Crystal  Case  Functional  Midgap formation energy [eV]
double perovskite La$_2$ZnPtO$_6$  $\mathrm{Zr_{La}}$, in the growth that favours it most  r2SCAN with HSE06 band edges  1.83